Computed values

| Formula | Space group | Case | Functional | Remark | Result |
|---|---|---|---|---|---|
| HfTa$_{6}$Mo$_{2}$(001) surface | C2/m | film thickness 9.4 Å | DFT-PBEsol | - | work function 3.8 eV |
| LiZrPdIn | F$\bar{4}$3m | Cd replacing In, 1-in-8 replacement | DFT-r2SCAN | - | lattice constant a 6.512 Å; mean distance from the doped site to its 8 nearest neighbours 2.818 Å; change in volume per atom 0.121 % |
| ZrPdIn$_{5}$ | P4/mmm | Ni replacing Pd, 16.7% Ni doping | HSE12s | - | density of states within about 0.4 eV of the Fermi level 0.406 states/eV per atom |
| In2Te5 | C2/m | sheet, 1 layer | DFT (LDA) | doubtful: it includes the strain energy of another functional's geometry | formation energy -0.1 eV/atom |
| Ti$_{2}$Pd$_{2}$InGa | P$\bar{6}$m2 | neutral In vacancy, 36-atom host supercell | DFT-PBEsol | - | density of states within about 0.4 eV of the Fermi level 0.684 states/eV per atom |
| Hf3Zn2 | P4/mmm | (101) surface, 6.3 Å film | optPBE-vdW | - | work function 4.3 eV |
| NbSn$_{5}$ | Pmma | vanadium replacing Nb, 1-in-4 replacement | DFT-r2SCAN | - | substitution energy 0.5 eV |
| Li2Ba2SbBi | P-6m2 | (11-20) surface, 12.3 Å film | DFT-PBEsol | - | ionization energy 3.3 eV |